Relaxed structures from a DFT study of a Si vacancy near the interface of pseudomorphic Si on Si0.75Ge0.25(001)

They can include metastable forms and reference structures, such as a clean host or a free molecule. Learned potentials proposed many of the starting structures, and made any amorphous part.

A periodic cell (Ge30Si209, charge -1, net moment 1 μB), relaxed in r2SCAN:
239
Lattice="12.287 0 0 0 12.287 0 0 0 32.6992" pbc="T T T"
Si 7.989 0.597 0.686
Si 11.672 1.864 0.691
Si 3.067 3.054 0.709
Si 6.744 4.32 0.688
Ge 10.441 5.52 0.712
Si 1.848 6.74 0.707
Si 5.522 7.992 0.704
Ge 9.207 9.213 0.711
Ge 0.635 10.399 0.689
Si 4.31 11.666 0.713
Si 6.165 6.159 2.048
Ge 0.016 0.02 2.08
Si 3.696 1.22 2.072
Ge 7.38 2.459 2.075
Si 11.072 3.661 2.096
Si 2.432 4.89 2.053
Si 9.843 7.371 2.111
Si 1.244 8.553 2.1
Si 4.905 9.823 2.079
Si 8.554 11.074 2.08
Si 5.523 1.807 3.447
Si 0.611 4.308 3.444
Ge 4.291 5.541 3.425
Si 7.988 6.768 3.424
Si 6.736 10.443 3.448
Si 1.884 0.609 3.453
Si 9.25 3.052 3.462
Si 11.69 7.963 3.461
Si 3.072 9.214 3.452
Ge 10.405 11.669 3.483
Ge 1.225 2.451 4.846
Ge 8.615 4.917 4.832
Si 0.008 6.129 4.834
Si 3.651 7.381 4.821
Si 7.368 8.591 4.772
Si 11.079 9.794 4.809
Si 2.493 11.069 4.805
Si 6.148 12.284 4.82
Si 9.814 1.25 4.873
Ge 4.918 3.653 4.856
Si 7.965 0.641 6.198
Si 11.646 1.837 6.242
Si 6.773 4.286 6.236
Si 10.482 5.511 6.223
Si 1.844 6.739 6.196
Ge 5.536 7.951 6.179
Ge 9.225 9.162 6.179
Ge 0.63 10.457 6.196
Si 4.306 11.715 6.176
Si 3.062 3.07 6.255
Si 1.226 8.571 7.548
Si 0.005 0.023 7.609
Si 3.692 1.23 7.586
Si 7.375 2.457 7.589
Si 11.066 3.68 7.602
Si 2.456 4.916 7.587
Si 6.144 6.102 7.592
Si 9.819 7.311 7.585
Ge 4.934 9.869 7.569
Ge 8.625 11.076 7.586
Si 5.529 1.865 8.94
Si 4.306 5.489 8.945
Si 7.986 6.705 8.936
Si 1.853 0.63 8.952
Si 9.218 3.056 8.954
Si 0.624 4.301 8.96
Ge 11.67 7.981 8.961
Ge 3.039 9.22 8.959
Si 6.781 10.442 8.964
Si 10.481 11.682 8.989
Ge 6.177 0.018 10.326
Si 9.837 1.229 10.326
Si 1.269 2.473 10.313
Si 4.913 3.674 10.334
Si 8.58 4.885 10.307
Si 0.033 6.126 10.339
Ge 7.395 8.574 10.336
Si 2.402 11.078 10.326
Ge 3.695 7.327 10.358
Si 11.062 9.845 10.362
Si 8.031 0.628 11.722
Ge 11.708 1.833 11.708
Si 3.072 3.087 11.708
Si 6.758 4.29 11.687
Ge 10.427 5.554 11.689
Si 1.832 6.73 11.742
Si 5.551 7.936 11.736
Si 9.242 9.227 11.733
Si 0.618 10.423 11.717
Ge 4.263 11.674 11.706
Si 3.647 1.246 13.073
Si 7.402 2.471 13.05
Si 2.458 4.907 13.103
Si 6.158 6.109 13.087
Si 9.825 7.395 13.101
Si 1.237 8.585 13.076
Ge 4.915 9.781 13.124
Si 8.612 11.064 13.076
Si 0.013 12.243 13.087
Ge 11.099 3.724 13.154
Si 1.845 0.575 14.433
Ge 5.535 1.841 14.434
Si 7.989 6.754 14.441
Si 10.451 11.654 14.43
Si 9.189 3.105 14.452
Si 0.66 4.395 14.54
Si 4.303 5.526 14.451
Ge 11.706 7.94 14.509
Si 3.033 9.154 14.497
Si 6.795 10.441 14.463
Ge 9.816 1.229 15.806
Ge 1.243 2.449 15.805
Si 4.922 3.705 15.819
Si 8.617 4.935 15.817
Si 3.704 7.334 15.835
Si 7.393 8.594 15.803
Si 11.058 9.848 15.81
Si 2.447 11.033 15.803
Si 6.143 12.256 15.818
Ge 0.297 6.236 16.13
Si 10.479 5.533 17.146
Si 5.539 7.981 17.145
Si 7.957 0.595 17.185
Si 11.671 1.847 17.198
Si 3.1 3.086 17.181
Si 6.769 4.312 17.157
Si 9.229 9.207 17.163
Si 0.611 10.427 17.165
Si 4.292 11.651 17.152
Si 2.438 4.969 18.424
Si 1.221 8.512 18.407
Si 3.693 1.218 18.506
Si 7.365 2.459 18.512
Si 11.04 3.697 18.519
Si 6.142 6.145 18.512
Si 9.827 7.351 18.508
Si 4.903 9.809 18.505
Si 8.59 11.039 18.519
Si 12.283 12.275 18.515
Si 0.629 4.322 19.816
Si 4.265 5.535 19.818
Si 11.69 7.975 19.822
Si 3.027 9.175 19.802
Si 1.843 0.608 19.854
Si 5.525 1.839 19.863
Si 9.21 3.062 19.867
Si 7.983 6.757 19.862
Si 6.743 10.43 19.863
Si 10.44 11.657 19.863
Si 9.824 1.217 21.213
Si 1.229 2.469 21.185
Si 4.898 3.696 21.191
Si 8.595 4.91 21.212
Si 0 6.141 21.193
Si 3.674 7.369 21.19
Si 7.364 8.592 21.218
Si 11.061 9.807 21.197
Si 2.453 11.031 21.182
Si 6.14 12.28 21.212
Si 11.675 1.843 22.549
Si 3.065 3.072 22.55
Si 0.613 10.433 22.548
Si 4.289 11.659 22.549
Si 7.983 0.602 22.565
Si 6.746 4.296 22.554
Si 10.447 5.523 22.552
Si 1.838 6.753 22.551
Si 5.514 7.978 22.555
Si 9.215 9.206 22.558
Si 3.679 1.222 23.9
Si 7.365 2.451 23.908
Si 11.056 3.68 23.908
Si 2.452 4.912 23.908
Si 6.135 6.137 23.91
Si 9.828 7.362 23.91
Si 1.226 8.594 23.908
Si 4.909 9.823 23.909
Si 8.6 11.047 23.916
Si 0 12.282 23.901
Si 1.839 0.61 25.259
Si 5.522 1.833 25.258
Si 9.211 3.064 25.261
Si 0.611 4.296 25.264
Si 4.295 5.521 25.263
Si 7.983 6.748 25.261
Si 11.67 7.98 25.264
Si 3.067 9.21 25.263
Si 6.753 10.434 25.264
Si 10.445 11.668 25.262
Si 9.828 1.223 26.619
Si 1.226 2.453 26.617
Si 4.91 3.676 26.614
Si 8.595 4.904 26.617
Si 12.284 6.138 26.62
Si 3.682 7.366 26.615
Si 7.371 8.591 26.616
Si 11.058 9.825 26.618
Si 2.455 11.055 26.615
Si 6.138 12.279 26.615
Si 7.981 0.607 27.969
Si 11.672 1.84 27.974
Si 3.071 3.066 27.971
Si 6.752 4.289 27.971
Si 10.438 5.519 27.971
Si 1.842 6.754 27.971
Si 5.527 7.976 27.966
Si 9.214 9.21 27.971
Si 0.615 10.44 27.97
Si 4.296 11.667 27.973
Si 3.685 1.225 29.329
Si 7.366 2.447 29.328
Si 11.057 3.681 29.333
Si 2.458 4.911 29.324
Si 6.135 6.133 29.323
Si 9.823 7.363 29.321
Si 1.232 8.598 29.325
Si 4.917 9.819 29.318
Si 8.599 11.054 29.326
Si 0.004 12.282 29.325
Si 1.845 0.609 30.684
Si 5.525 1.837 30.691
Si 9.209 3.061 30.682
Si 0.621 4.298 30.681
Si 4.296 5.524 30.688
Si 7.976 6.751 30.673
Si 11.671 7.975 30.668
Si 3.082 9.204 30.679
Si 6.753 10.438 30.677
Si 10.447 11.673 30.675
Si 9.833 1.223 32.043
Si 1.232 2.454 32.039
Si 4.904 3.681 32.047
Si 8.575 4.905 32.022
Si 0.02 6.148 32.029
Si 3.685 7.366 32.05
Si 7.343 8.588 32.025
Si 11.056 9.819 32.005
Si 2.496 11.056 32.024
Si 6.144 12.277 32.042

A periodic cell (Ge30Si209), relaxed in r2SCAN:
239
Lattice="12.287 0 0 0 12.287 0 0 0 32.6992" pbc="T T T"
Si 7.989 0.605 0.686
Si 11.672 1.87 0.688
Si 3.065 3.061 0.707
Si 6.742 4.325 0.688
Ge 10.44 5.524 0.713
Si 1.846 6.746 0.707
Si 5.521 7.998 0.706
Ge 9.206 9.22 0.713
Ge 0.635 10.406 0.69
Si 4.309 11.674 0.713
Si 6.163 6.165 2.049
Ge 0.013 0.027 2.081
Si 3.692 1.229 2.074
Ge 7.378 2.465 2.077
Si 11.072 3.665 2.099
Si 2.429 4.896 2.055
Si 9.841 7.376 2.113
Si 1.242 8.56 2.101
Si 4.903 9.83 2.081
Si 8.552 11.081 2.082
Si 0.609 4.314 3.449
Ge 4.289 5.548 3.427
Si 7.985 6.773 3.427
Si 1.88 0.618 3.458
Si 5.52 1.815 3.45
Si 9.248 3.058 3.465
Si 11.688 7.969 3.464
Si 3.069 9.222 3.455
Si 6.733 10.451 3.451
Ge 10.403 11.678 3.485
Si 6.145 0.006 4.825
Ge 8.611 4.923 4.838
Si 0.003 6.135 4.84
Si 3.646 7.388 4.824
Si 7.364 8.597 4.774
Si 11.075 9.802 4.812
Si 2.49 11.078 4.809
Si 9.81 1.257 4.879
Ge 1.221 2.459 4.857
Ge 4.915 3.661 4.862
Si 7.961 0.65 6.205
Si 6.769 4.293 6.245
Si 10.476 5.518 6.231
Si 1.839 6.746 6.202
Ge 5.531 7.958 6.182
Ge 9.22 9.169 6.181
Ge 0.625 10.467 6.2
Si 4.302 11.725 6.182
Si 11.639 1.847 6.253
Si 3.061 3.077 6.266
Si 0.001 0.032 7.616
Si 3.695 1.237 7.601
Si 7.37 2.464 7.602
Si 11.052 3.69 7.62
Si 2.449 4.923 7.597
Si 6.136 6.112 7.598
Si 9.811 7.32 7.591
Si 1.22 8.58 7.552
Ge 4.929 9.877 7.572
Ge 8.618 11.08 7.589
Si 7.976 6.718 8.944
Si 1.852 0.639 8.961
Si 5.534 1.867 8.964
Si 9.201 3.07 8.98
Si 0.616 4.309 8.972
Si 4.298 5.498 8.954
Ge 11.662 7.992 8.964
Ge 3.034 9.231 8.962
Si 6.774 10.449 8.97
Si 10.474 11.688 8.991
Si 9.824 1.227 10.333
Si 1.263 2.48 10.327
Si 4.908 3.685 10.345
Si 8.55 4.908 10.334
Si 0.023 6.139 10.344
Ge 7.381 8.585 10.346
Si 2.402 11.087 10.334
Ge 6.184 0.013 10.354
Ge 3.688 7.34 10.365
Si 11.058 9.855 10.368
Ge 11.698 1.815 11.707
Si 3.071 3.095 11.719
Si 6.724 4.319 11.728
Ge 10.415 5.574 11.694
Si 1.821 6.747 11.746
Si 9.23 9.246 11.734
Si 0.616 10.436 11.722
Ge 4.26 11.678 11.724
Si 8.046 0.619 11.758
Si 5.538 7.951 11.75
Si 3.648 1.256 13.086
Si 7.388 2.479 13.051
Ge 11.054 3.703 13.12
Si 2.461 4.929 13.103
Si 6.096 6.144 13.146
Si 9.789 7.417 13.101
Si 1.248 8.608 13.082
Ge 4.918 9.793 13.146
Si 8.656 11.056 13.136
Si 0.018 12.241 13.114
Si 1.847 0.587 14.448
Ge 5.527 1.871 14.441
Si 9.173 3.085 14.451
Si 0.651 4.306 14.459
Si 4.219 5.59 14.545
Si 7.963 6.769 14.456
Ge 11.669 8.022 14.476
Si 3.032 9.197 14.522
Si 6.804 10.455 14.479
Si 10.523 11.615 14.524
Si 6.173 0.008 15.813
Ge 9.83 1.223 15.819
Ge 1.239 2.446 15.824
Si 4.891 3.732 15.835
Si 8.553 4.909 15.797
Si 7.378 8.604 15.827
Si 2.479 11.072 15.839
Ge 12.276 6.118 15.876
Si 3.524 7.419 15.997
Si 11.193 9.818 15.989
Si 4.335 11.712 17.143
Si 7.974 0.604 17.196
Si 11.676 1.843 17.203
Si 3.085 3.096 17.193
Si 6.735 4.315 17.173
Si 10.372 5.471 17.163
Si 5.502 8.014 17.176
Si 9.243 9.194 17.188
Si 0.845 10.405 17.396
Si 1.607 6.851 17.486
Si 0.04 0.009 18.54
Si 3.697 1.247 18.525
Si 7.364 2.464 18.519
Si 11.044 3.671 18.543
Si 6.128 6.162 18.517
Si 9.842 7.325 18.508
Si 4.91 9.877 18.503
Si 8.612 11.044 18.525
Si 2.417 4.913 18.558
Si 11.878 7.809 19.611
Si 2.906 9.366 19.632
Si 1.855 0.656 19.892
Si 5.529 1.863 19.877
Si 9.208 3.044 19.88
Si 0.604 4.253 19.904
Si 4.274 5.558 19.865
Si 7.986 6.745 19.866
Si 6.76 10.455 19.87
Si 10.479 11.637 19.856
Si 11.191 9.714 21.045
Si 3.57 7.472 21.064
Si 6.152 0.012 21.217
Si 9.842 1.193 21.216
Si 4.902 3.711 21.219
Si 8.591 4.899 21.217
Si 12.284 6.116 21.196
Si 7.373 8.598 21.196
Si 2.462 11.078 21.186
Si 1.228 2.451 21.258
Si 1.836 6.774 22.525
Si 5.465 8.017 22.479
Si 9.291 9.176 22.468
Si 0.623 10.423 22.518
Si 7.999 0.604 22.566
Si 11.667 1.824 22.579
Si 3.074 3.085 22.58
Si 6.747 4.301 22.568
Si 10.436 5.519 22.555
Si 4.308 11.676 22.551
Si 3.686 1.228 23.91
Si 7.374 2.452 23.914
Si 11.057 3.681 23.913
Si 2.459 4.939 23.902
Si 6.104 6.17 23.868
Si 9.834 7.369 23.893
Si 1.229 8.6 23.897
Si 4.912 9.829 23.893
Si 8.646 11.022 23.863
Si 12.284 12.256 23.899
Si 7.967 6.771 25.227
Si 6.782 10.423 25.225
Si 1.84 0.603 25.253
Si 5.532 1.834 25.262
Si 9.212 3.071 25.266
Si 0.616 4.309 25.255
Si 4.298 5.537 25.258
Si 11.673 7.986 25.255
Si 3.072 9.214 25.253
Si 10.448 11.659 25.259
Si 9.831 1.222 26.612
Si 1.229 2.457 26.603
Si 4.915 3.685 26.606
Si 8.585 4.923 26.597
Si 12.283 6.146 26.615
Si 3.685 7.376 26.613
Si 7.374 8.597 26.607
Si 11.06 9.822 26.618
Si 2.462 11.055 26.612
Si 6.159 12.269 26.595
Si 7.986 0.607 27.965
Si 11.675 1.845 27.965
Si 3.073 3.07 27.961
Si 6.752 4.299 27.965
Si 10.431 5.53 27.959
Si 1.842 6.76 27.967
Si 5.53 7.984 27.962
Si 9.214 9.212 27.969
Si 0.619 10.442 27.967
Si 4.31 11.666 27.959
Si 0.007 0.001 29.319
Si 3.694 1.228 29.317
Si 7.367 2.452 29.319
Si 11.052 3.688 29.321
Si 2.458 4.915 29.318
Si 6.135 6.14 29.32
Si 9.822 7.367 29.321
Si 1.233 8.602 29.325
Si 4.92 9.824 29.317
Si 8.601 11.057 29.326
Si 1.851 0.613 30.676
Si 5.527 1.844 30.685
Si 9.208 3.066 30.676
Si 0.617 4.304 30.673
Si 4.294 5.529 30.684
Si 7.975 6.756 30.673
Si 11.67 7.98 30.667
Si 3.083 9.21 30.678
Si 6.755 10.444 30.678
Si 10.45 11.679 30.673
Si 9.833 1.228 32.04
Si 1.232 2.459 32.032
Si 4.903 3.687 32.045
Si 8.574 4.909 32.021
Si 0.019 6.152 32.028
Si 3.684 7.371 32.05
Si 7.343 8.593 32.027
Si 11.056 9.825 32.005
Si 2.497 11.062 32.023
Si 6.144 12.285 32.041

A periodic cell (Ge30Si209), relaxed in r2SCAN:
239
Lattice="12.287 0 0 0 12.287 0 0 0 32.6992" pbc="T T T"
Si 7.991 0.597 0.686
Si 11.672 1.864 0.691
Si 3.07 3.055 0.709
Si 6.747 4.322 0.688
Ge 10.442 5.52 0.712
Si 1.849 6.741 0.707
Si 5.524 7.992 0.704
Ge 9.207 9.211 0.712
Ge 0.636 10.399 0.689
Si 4.313 11.666 0.713
Ge 0.015 0.019 2.081
Si 3.698 1.22 2.074
Ge 7.381 2.459 2.076
Si 11.072 3.66 2.099
Si 2.433 4.89 2.055
Si 6.167 6.16 2.051
Si 9.842 7.37 2.114
Si 1.244 8.554 2.101
Si 4.907 9.823 2.081
Si 8.554 11.073 2.082
Si 0.611 4.309 3.447
Ge 4.293 5.54 3.428
Si 7.989 6.767 3.433
Si 1.884 0.609 3.454
Si 5.525 1.807 3.451
Si 9.251 3.051 3.467
Si 11.69 7.963 3.464
Si 3.073 9.214 3.454
Si 6.737 10.443 3.453
Ge 10.405 11.67 3.486
Ge 1.224 2.451 4.849
Ge 8.613 4.914 4.842
Si 0.007 6.129 4.838
Si 3.651 7.38 4.823
Si 7.37 8.593 4.782
Si 11.078 9.796 4.814
Si 2.494 11.07 4.807
Si 6.149 12.284 4.828
Si 9.813 1.25 4.88
Ge 4.919 3.652 4.861
Si 7.965 0.641 6.21
Si 11.647 1.837 6.249
Si 6.77 4.279 6.25
Si 10.481 5.512 6.231
Si 1.844 6.739 6.199
Ge 5.536 7.949 6.185
Ge 9.227 9.168 6.192
Ge 0.631 10.459 6.2
Si 4.304 11.716 6.182
Si 3.061 3.069 6.26
Si 0.009 0.024 7.617
Si 3.688 1.229 7.595
Si 7.368 2.449 7.61
Si 11.065 3.681 7.609
Si 2.455 4.916 7.59
Si 6.142 6.1 7.602
Si 9.818 7.313 7.595
Si 1.226 8.572 7.551
Ge 4.931 9.867 7.572
Ge 8.63 11.082 7.607
Si 7.984 6.705 8.947
Si 1.854 0.629 8.966
Si 5.515 1.853 8.964
Si 9.218 3.056 8.965
Si 0.625 4.303 8.965
Si 4.302 5.487 8.953
Ge 11.672 7.984 8.968
Ge 3.037 9.219 8.964
Si 6.775 10.442 8.971
Si 10.495 11.692 9.01
Si 9.848 1.244 10.35
Si 1.271 2.479 10.323
Si 4.906 3.674 10.348
Si 8.578 4.883 10.319
Si 0.038 6.129 10.344
Ge 7.381 8.575 10.342
Si 2.401 11.072 10.337
Ge 3.689 7.325 10.365
Si 11.07 9.845 10.376
Ge 6.157 12.284 10.355
Si 8.029 0.627 11.718
Ge 11.724 1.866 11.744
Si 3.068 3.08 11.727
Si 6.755 4.286 11.697
Ge 10.434 5.561 11.693
Si 5.54 7.929 11.748
Si 9.23 9.239 11.726
Si 0.625 10.427 11.737
Si 1.83 6.729 11.755
Ge 4.244 11.628 11.753
Si 7.418 2.469 13.046
Si 3.651 1.233 13.084
Si 2.478 4.917 13.124
Si 6.159 6.108 13.092
Si 9.792 7.4 13.079
Si 1.249 8.583 13.1
Si 8.589 11.066 13.072
Si 0.012 12.254 13.098
Ge 11.12 3.777 13.207
Ge 4.873 9.714 13.199
Si 1.848 0.57 14.444
Ge 5.563 1.806 14.421
Si 7.982 6.758 14.438
Si 10.422 11.69 14.415
Si 9.197 3.12 14.459
Si 4.33 5.495 14.472
Ge 11.648 8.029 14.463
Si 6.78 10.422 14.469
Si 0.716 4.456 14.617
Si 2.997 9.026 14.632
Ge 9.81 1.246 15.811
Ge 1.267 2.46 15.831
Si 4.973 3.661 15.798
Si 8.614 4.948 15.807
Si 7.367 8.578 15.802
Si 10.999 9.897 15.799
Si 2.434 11.005 15.817
Si 6.145 12.238 15.822
Si 3.621 7.106 16.049
Ge 0.146 6.402 16.133
Si 0.561 10.445 17.148
Si 4.287 11.636 17.149
Si 7.955 0.594 17.185
Si 11.673 1.857 17.192
Si 3.16 3.074 17.171
Si 6.788 4.307 17.166
Si 10.432 5.561 17.195
Si 5.531 7.936 17.164
Si 9.193 9.209 17.166
Si 2.618 5.092 18.256
Si 1.073 8.433 18.272
Si 12.267 0 18.52
Si 3.715 1.206 18.509
Si 7.389 2.459 18.514
Si 11.079 3.718 18.514
Si 6.187 6.136 18.537
Si 9.785 7.376 18.541
Si 4.886 9.782 18.492
Si 8.572 11.041 18.522
Si 0.72 4.417 19.696
Si 2.972 9.092 19.699
Si 1.847 0.61 19.835
Si 4.321 5.525 19.827
Si 11.651 7.987 19.832
Si 5.547 1.831 19.863
Si 9.236 3.076 19.864
Si 7.984 6.757 19.902
Si 6.724 10.418 19.86
Si 10.424 11.668 19.862
Si 1.264 2.522 21.114
Si 2.425 10.986 21.117
Si 9.83 1.23 21.21
Si 4.916 3.678 21.192
Si 8.611 4.906 21.223
Si 0.019 6.146 21.162
Si 3.668 7.36 21.164
Si 7.354 8.598 21.229
Si 11.051 9.828 21.199
Si 6.142 12.269 21.209
Si 11.703 1.877 22.503
Si 3.071 3.073 22.535
Si 10.471 5.52 22.54
Si 1.842 6.754 22.539
Si 5.499 7.982 22.547
Si 0.614 10.434 22.535
Si 4.271 11.628 22.506
Si 7.987 0.604 22.561
Si 6.756 4.295 22.554
Si 9.213 9.208 22.559
Si 0.017 0.017 23.869
Si 3.668 1.203 23.867
Si 7.367 2.448 23.906
Si 11.07 3.682 23.899
Si 2.456 4.912 23.897
Si 6.132 6.139 23.899
Si 9.84 7.361 23.898
Si 1.229 8.595 23.898
Si 4.902 9.823 23.901
Si 8.606 11.053 23.912
Si 1.843 0.611 25.249
Si 5.514 1.821 25.237
Si 9.219 3.064 25.249
Si 7.988 6.749 25.245
Si 10.46 11.682 25.241
Si 0.619 4.297 25.259
Si 4.295 5.52 25.256
Si 11.677 7.983 25.257
Si 3.066 9.211 25.259
Si 6.753 10.436 25.253
Si 9.835 1.226 26.61
Si 1.232 2.453 26.611
Si 4.908 3.668 26.599
Si 8.599 4.905 26.605
Si 0.001 6.139 26.614
Si 3.684 7.365 26.609
Si 7.375 8.592 26.603
Si 11.067 9.834 26.603
Si 2.456 11.057 26.609
Si 6.137 12.278 26.607
Si 7.984 0.608 27.959
Si 11.677 1.841 27.969
Si 3.074 3.065 27.968
Si 6.753 4.284 27.956
Si 10.441 5.52 27.963
Si 1.845 6.754 27.968
Si 5.532 7.976 27.957
Si 9.219 9.216 27.957
Si 0.618 10.442 27.966
Si 4.298 11.667 27.967
Si 3.688 1.225 29.327
Si 7.369 2.447 29.32
Si 11.059 3.683 29.328
Si 2.461 4.911 29.321
Si 6.136 6.129 29.313
Si 9.826 7.367 29.311
Si 1.234 8.599 29.322
Si 4.919 9.818 29.312
Si 8.601 11.056 29.319
Si 0.006 12.284 29.322
Si 1.847 0.609 30.683
Si 5.529 1.837 30.688
Si 9.21 3.061 30.677
Si 0.623 4.298 30.679
Si 4.299 5.524 30.684
Si 7.978 6.752 30.664
Si 11.672 7.976 30.664
Si 3.084 9.204 30.676
Si 6.755 10.439 30.672
Si 10.447 11.674 30.672
Si 9.834 1.223 32.041
Si 1.233 2.454 32.038
Si 4.907 3.682 32.046
Si 8.577 4.907 32.018
Si 0.021 6.148 32.028
Si 3.687 7.365 32.048
Si 7.345 8.587 32.021
Si 11.056 9.819 32.003
Si 2.498 11.055 32.024
Si 6.146 12.277 32.04

A periodic cell (Ge30Si209, charge +1, net moment 1 μB), relaxed in r2SCAN:
239
Lattice="12.287 0 0 0 12.287 0 0 0 32.6992" pbc="T T T"
Si 7.989 0.597 0.685
Si 11.672 1.864 0.69
Si 3.068 3.054 0.709
Si 6.744 4.32 0.689
Ge 10.441 5.519 0.712
Si 1.848 6.74 0.707
Si 5.522 7.992 0.705
Ge 9.206 9.211 0.711
Ge 0.635 10.399 0.689
Si 4.311 11.666 0.713
Si 6.167 6.161 2.048
Ge 0.016 0.02 2.078
Si 3.696 1.222 2.072
Ge 7.38 2.46 2.073
Si 11.072 3.661 2.095
Si 2.432 4.891 2.052
Si 9.844 7.371 2.11
Si 1.245 8.555 2.099
Si 4.906 9.824 2.079
Si 8.554 11.074 2.078
Si 5.524 1.811 3.445
Si 0.61 4.312 3.441
Ge 4.292 5.545 3.422
Si 7.989 6.771 3.424
Si 3.072 9.218 3.45
Si 6.737 10.447 3.446
Si 1.884 0.612 3.451
Si 9.249 3.054 3.459
Si 11.69 7.966 3.459
Ge 10.405 11.673 3.48
Si 6.149 0.002 4.818
Ge 1.224 2.455 4.842
Ge 8.615 4.92 4.83
Si 0.008 6.133 4.831
Si 3.652 7.385 4.817
Si 7.371 8.598 4.771
Si 11.079 9.8 4.805
Si 2.494 11.074 4.802
Si 9.813 1.254 4.87
Ge 4.92 3.658 4.852
Si 7.964 0.65 6.196
Si 11.645 1.844 6.237
Si 3.062 3.077 6.248
Si 6.773 4.291 6.233
Si 10.482 5.517 6.218
Si 1.844 6.746 6.191
Ge 5.538 7.957 6.173
Ge 9.227 9.173 6.178
Ge 0.629 10.465 6.191
Si 4.306 11.723 6.173
Si 1.226 8.58 7.54
Si 0.005 0.032 7.603
Si 3.691 1.24 7.58
Si 7.374 2.463 7.59
Si 11.065 3.688 7.597
Si 2.457 4.923 7.579
Si 6.146 6.109 7.587
Si 9.82 7.319 7.579
Ge 4.937 9.875 7.56
Ge 8.628 11.09 7.586
Si 1.852 0.642 8.944
Si 5.524 1.874 8.938
Si 0.625 4.311 8.949
Si 4.307 5.497 8.935
Si 7.988 6.712 8.931
Ge 3.041 9.233 8.947
Si 9.219 3.066 8.954
Ge 11.669 7.994 8.952
Si 6.78 10.452 8.959
Si 10.483 11.703 8.99
Ge 6.178 0.026 10.322
Si 9.842 1.252 10.335
Si 1.27 2.487 10.305
Si 4.914 3.687 10.328
Si 8.58 4.896 10.307
Si 0.035 6.139 10.324
Ge 3.695 7.338 10.342
Ge 7.399 8.583 10.326
Si 11.06 9.858 10.35
Si 2.402 11.09 10.312
Si 8.029 0.642 11.717
Ge 11.722 1.863 11.719
Si 3.075 3.091 11.697
Si 6.758 4.294 11.687
Ge 10.437 5.569 11.681
Si 1.833 6.744 11.724
Si 5.549 7.941 11.724
Si 9.239 9.246 11.726
Si 0.611 10.454 11.697
Ge 4.253 11.688 11.699
Si 1.234 8.611 13.036
Si 3.652 1.26 13.071
Si 7.41 2.484 13.05
Si 2.469 4.922 13.081
Si 6.173 6.128 13.079
Si 9.813 7.403 13.081
Ge 4.933 9.79 13.106
Si 8.605 11.079 13.067
Si 0.011 12.263 13.084
Ge 11.106 3.765 13.174
Si 1.844 0.597 14.424
Ge 5.545 1.845 14.43
Si 4.306 5.506 14.442
Si 7.994 6.764 14.444
Si 10.437 11.686 14.417
Si 9.2 3.119 14.457
Ge 11.69 8.02 14.469
Si 3.005 9.198 14.471
Si 6.79 10.452 14.464
Si 0.715 4.415 14.563
Si 3.769 7.385 15.735
Ge 9.811 1.242 15.81
Ge 1.253 2.458 15.824
Si 4.95 3.703 15.825
Si 8.639 4.951 15.812
Si 7.377 8.597 15.792
Si 11.018 9.885 15.799
Si 2.44 11.06 15.803
Si 6.142 12.263 15.821
Ge 0.214 6.318 16.066
Si 0.587 10.436 17.142
Si 7.957 0.596 17.188
Si 11.673 1.841 17.198
Si 3.132 3.052 17.185
Si 6.796 4.312 17.168
Si 10.483 5.546 17.202
Si 5.527 7.971 17.174
Si 9.205 9.209 17.169
Si 4.293 11.644 17.151
Si 1.157 8.484 18.341
Si 3.705 1.193 18.522
Si 7.371 2.452 18.52
Si 11.054 3.682 18.534
Si 2.488 4.866 18.506
Si 6.146 6.128 18.522
Si 9.801 7.364 18.53
Si 4.896 9.807 18.508
Si 8.58 11.04 18.524
Si 12.276 12.273 18.526
Si 0.625 4.3 19.847
Si 11.674 7.952 19.829
Si 3.014 9.114 19.758
Si 1.844 0.591 19.855
Si 5.534 1.827 19.873
Si 9.211 3.057 19.877
Si 4.295 5.518 19.857
Si 7.97 6.748 19.884
Si 6.739 10.421 19.872
Si 10.432 11.651 19.867
Si 9.824 1.21 21.221
Si 1.235 2.442 21.205
Si 4.909 3.667 21.215
Si 8.595 4.9 21.223
Si 0.002 6.129 21.207
Si 3.668 7.353 21.199
Si 7.357 8.587 21.228
Si 11.064 9.806 21.2
Si 2.431 10.991 21.157
Si 6.139 12.266 21.22
Si 4.279 11.627 22.532
Si 7.984 0.591 22.572
Si 11.673 1.828 22.56
Si 3.067 3.056 22.564
Si 6.752 4.283 22.571
Si 10.445 5.513 22.563
Si 1.837 6.74 22.565
Si 5.51 7.971 22.563
Si 9.217 9.19 22.56
Si 0.612 10.416 22.554
Si 3.672 1.194 23.896
Si 7.367 2.436 23.919
Si 11.057 3.669 23.916
Si 2.451 4.897 23.919
Si 6.132 6.127 23.916
Si 9.829 7.353 23.918
Si 1.225 8.582 23.919
Si 4.905 9.812 23.915
Si 8.606 11.037 23.918
Si 0.002 12.268 23.909
Si 1.839 0.597 25.266
Si 5.518 1.813 25.256
Si 9.212 3.054 25.268
Si 0.61 4.286 25.272
Si 4.294 5.511 25.27
Si 7.981 6.74 25.266
Si 11.67 7.971 25.273
Si 3.066 9.201 25.271
Si 6.755 10.424 25.264
Si 10.447 11.657 25.269
Si 9.83 1.214 26.624
Si 1.227 2.443 26.622
Si 4.908 3.661 26.613
Si 8.595 4.896 26.62
Si 12.283 6.129 26.627
Si 3.682 7.357 26.621
Si 7.371 8.584 26.619
Si 11.059 9.816 26.625
Si 2.455 11.045 26.623
Si 6.14 12.268 26.619
Si 7.982 0.599 27.972
Si 11.673 1.832 27.979
Si 3.071 3.058 27.975
Si 6.75 4.278 27.97
Si 10.437 5.512 27.975
Si 1.842 6.747 27.976
Si 5.527 7.969 27.969
Si 9.213 9.204 27.975
Si 0.616 10.432 27.977
Si 4.298 11.659 27.976
Si 3.687 1.218 29.332
Si 7.366 2.44 29.33
Si 11.057 3.675 29.336
Si 2.459 4.905 29.327
Si 6.133 6.124 29.323
Si 9.823 7.357 29.324
Si 1.232 8.591 29.33
Si 4.917 9.812 29.322
Si 8.599 11.048 29.33
Si 0.004 12.276 29.329
Si 1.846 0.605 30.686
Si 5.526 1.833 30.693
Si 9.208 3.057 30.683
Si 0.621 4.294 30.683
Si 4.295 5.52 30.689
Si 7.974 6.746 30.673
Si 11.67 7.971 30.67
Si 3.082 9.2 30.682
Si 6.753 10.434 30.679
Si 10.447 11.669 30.678
Si 9.834 1.22 32.044
Si 1.232 2.451 32.04
Si 4.904 3.679 32.048
Si 8.575 4.902 32.022
Si 0.02 6.145 32.03
Si 7.343 8.584 32.025
Si 11.055 9.816 32.007
Si 2.497 11.053 32.026
Si 6.144 12.274 32.043
Si 3.685 7.363 32.051
